InGaZnO4 with an amorphous structure, H atom (of a hydroxyl; nearest O at 0.971 and 2.20 Å; its O has Ga at 1.97 Å (which has 5 O), Ga at 2.09 Å (5 O), Zn at 2.35 Å (5 O)) at interstitial H (charge -1; as a hydroxyl; nearest metals Ga at 2.5 Å, Ga at 2.5 Å, Ga at 2.8 Å, Ga at 2.9 Å and In at 3.0 Å)
functional: HSE06 on r2SCAN geometries
remark: such values missed their lab check, which had only other elements; a learned potential made the glass; metals trap two of the electrons, and in HSE06 such forms are almost never as stable as charge +1; includes a lasting rearrangement of the glass
quadrupole coupling C_Q of ²H: 0.279 MHz
field-gradient asymmetry η: 0.02

amorphous In-Ga-Zn oxide (In:Ga:Zn = 1:2:1), H atom (neighbours Zn at 1.67 Å (which has 3 O), Ga at 1.86 Å (4 O); nearest O at 2.47 and 2.63 Å) at interstitial H (charge -1; as H on metal; nearest metals Zn at 1.7 Å, Ga at 1.9 Å, Zn at 2.6 Å, Ga at 2.9 Å and In at 3.0 Å)
functional: HSE06 on r2SCAN geometries
remark: such values missed their lab check, which had only other elements; a learned potential made the glass; usually not the lowest form at this charge; includes a lasting rearrangement of the glass
quadrupole coupling C_Q of ²H: 0.059 MHz
field-gradient asymmetry η: 0.24

amorphous In-Ga-Zn oxide (In:Ga:Zn = 2:1:1), H atom (of a hydroxyl; nearest O at 1.060 and 1.36 Å; its O has Zn at 1.94 Å (which has 4 O), Zn at 2.10 Å (5 O), In at 2.21 Å (5 O)) at interstitial H (charge -1; as a hydroxyl; nearest metals Zn at 2.1 Å, Zn at 2.3 Å, Ga at 2.3 Å, In at 2.7 Å and In at 3.0 Å)
functional: LAK on r2SCAN geometries
remark: such values missed their lab check, which had only other elements; a learned potential made the glass; it may ionize in a larger cell; metals trap two of the electrons, and in HSE06 such forms are almost never as stable as charge +1
quadrupole coupling C_Q of ²H: 0.088 MHz
field-gradient asymmetry η: 0.18

In-Ga-O in the amorphous phase (In:Ga at. ratio 1:1), H atom (neighbours Ga at 1.54 Å (which has 3 O); nearest O at 2.35 and 2.64 Å; H at 2.21 Å) at an O vacancy holding two H (charge 0; as two H on metals; the missing O was bonded to 1 In and 2 Ga; nearest metals Ga at 1.9 Å, Ga at 2.0 Å, In at 2.2 Å, In at 3.5 Å and Ga at 3.7 Å)
functional: LAK on r2SCAN geometries
remark: such values missed their lab check, which had only other elements; a learned potential made the glass
quadrupole coupling C_Q of ²H: 0.090 MHz
field-gradient asymmetry η: 0.14

non-crystalline In–Ga–Zn oxide with [In]:[Ga]:[Zn] = 10:1:1, H atom (neighbours In at 1.85 Å (which has 5 O), In at 2.14 Å (4 O); nearest O at 2.56 and 2.78 Å) at an O vacancy holding one H (charge -1; as H on metal; the missing O was bonded to 3 In; nearest metals In at 2.1 Å, In at 2.1 Å, In at 3.1 Å, In at 3.6 Å and Ga at 3.7 Å)
functional: LAK on r2SCAN geometries
remark: such values missed their lab check, which had only other elements; a learned potential made the glass; it may ionize in a larger cell; metals trap two of the electrons, and in HSE06 such forms are almost never as stable as charge +1; includes a lasting rearrangement of the glass
quadrupole coupling C_Q of ²H: 0.039 MHz
field-gradient asymmetry η: 0.52

non-crystalline In–Ga–Zn oxide with [In]:[Ga]:[Zn] = 4:2:3, H atom (of a hydroxyl; nearest O at 0.979 and 1.86 Å; its O has Ga at 1.95 Å (which has 4 O), Zn at 2.02 Å (4 O), Zn at 2.25 Å (5 O)) at interstitial H (charge -1; as a hydroxyl; nearest metals Ga at 2.3 Å, Zn at 2.5 Å, Zn at 2.5 Å, Zn at 2.5 Å and Ga at 2.6 Å)
functional: DFT (r2SCAN)
remark: such values missed their lab check, which had only other elements; a learned potential made the glass; it may ionize in a larger cell; metals trap two of the electrons, and in HSE06 such forms are almost never as stable as charge +1
quadrupole coupling C_Q of ²H: 0.251 MHz
field-gradient asymmetry η: 0.03

non-crystalline In–Ga–Zn oxide with [In]:[Ga]:[Zn] = 3:1:1, H atom (neighbours Zn at 1.62 Å (which has 3 O), In at 2.00 Å (5 O); nearest O at 2.52 and 2.53 Å) at an O vacancy holding one H (charge -1; as H on metal; the missing O was bonded to 2 In and 1 Zn; nearest metals Ga at 1.1 Å, Zn at 1.8 Å, Zn at 2.0 Å, In at 3.3 Å and Zn at 3.4 Å)
functional: HSE06 on r2SCAN geometries
remark: such values missed their lab check, which had only other elements; a learned potential made the glass; it may ionize in a larger cell; metals trap two of the electrons, and in HSE06 such forms are almost never as stable as charge +1
quadrupole coupling C_Q of ²H: 0.057 MHz
field-gradient asymmetry η: 0.40